Cd5MgSTe5 [Pmm2] / GLLB-SC / hole mass (harmonic mean over directions) 0.286 m_e